DyCr4Al8 (I4/mmm): calculated and measured properties

Lattice constant a: calculated: GGA-PBE 8.928 Å | experiment: 8.87 Å (CeMn4Al8 type)